First-principles data

We ran PBEsol ΔSCF on HSE06 geometries on an Al atom (bonded to 5 O at 1.76 to 1.95 Å; 2.2 Å from the defect's centre; 0.9 Å into the amorphous Al2O3 from the interface) at an O vacancy with added H (charge +3; 1.2 Å into the amorphous HfO2 from the interface) in a stack of a-HfO$_2$/a-Al$_2$O$_3$ stack (remark: atoms' shifts narrowly missed their lab check; one small model of the interface; includes a wider rearrangement of the stack; atoms move off their sites; the passivant doesn't stay bonded at the defect; the frozen core made Al's shifts 12% off in test molecules) and found that its core-level shift (CLS) of Al 2p from its mean binding energy inside the pristine (defect-free) amorphous Al$_2$O$_3$ is 0.36 eV, its Al 2p initial-state shift with respect to the average binding energy in the interior of the amorphous Al$_2$O$_3$ without the defect is 0.52 eV and its final-state contribution to the Al 2p core-level shift relative to the mean line inside defect-free amorphous Al$_2$O$_3$ is -0.16 eV.
We ran r2SCAN ΔSCF on Al on Si's site next to interstitial Ni in diamond cubic Si (Fd-3m) (charge -1, atom: Al with 4 Si at 2.38 to 2.48 Å and 1 Ni at 2.39 Å, part of the defect) (remark: such values missed their lab check, which had only other elements; one k-point can split like atoms by about 0.3 eV) and found that its Al 2p core-level binding energy shift relative to substitutional Al on the Si site in charge state -1 is 0.12 eV, its Al 2p BE shift due to initial-state effects, relative to the Al-on-Si defect at q = -1 is 0.14 eV and its final-state relaxation contribution to the Al 2p BE shift (reference: Al on the Si sublattice at charge -1) is -0.02 eV.
We ran PBEsol ΔSCF on r2SCAN geometries on Re on Al's site in wurtzite AlN (P63mc) (charge +4, atom: Al with 4 N at 1.85 to 2.07 Å, 3.2 Å from the defect) (remark: such values missed their lab check, which had only other elements) and found that its ΔE$_B$(Al 2p) relative to the perfect crystal is 2.11 eV.
When an Al atom (bonded to 4 O at 1.75 to 1.77 Å; 2.2 Å from the defect's centre; 3.2 Å into the amorphous Al2O3 from the interface) at an O vacancy (charge +2; 1.1 Å into the amorphous Al2O3 from the interface) in a stack of amorphous ZrO2 on amorphous Al2O3 is calculated with HSE06 ΔSCF (remark: atoms' shifts narrowly missed their lab check; one small model of the interface; the frozen core made Al's shifts 12% off in test molecules), the core-level shift (CLS) of Al 2p from its mean binding energy inside the pristine (defect-free) amorphous Al$_2$O$_3$ is 0.89 eV.
When an Al atom (bonded to 1 H at 1.63 Å and 3 O at 1.71 to 1.74 Å; bonded to the added H; 2.3 Å into the amorphous Al2O3 from the interface) at an O vacancy with added 2 H (charge 0; 2.2 Å into the amorphous Al2O3 from the interface) in a stack of a-Al$_2$O$_3$/a-SiO$_2$ stack is calculated with PBEsol ΔSCF on HSE06 geometries (remark: atoms' shifts narrowly missed their lab check; one small model of the interface; the frozen core made Al's shifts 12% off in test molecules), the core-level shift (CLS) of Al 2p from its mean binding energy inside the pristine (defect-free) amorphous Al$_2$O$_3$ is -0.55 eV, the Al 2p initial-state shift with respect to the average binding energy in the interior of the amorphous Al$_2$O$_3$ without the defect is -0.47 eV and the final-state contribution to the Al 2p core-level shift relative to the mean line inside defect-free amorphous Al$_2$O$_3$ is -0.08 eV.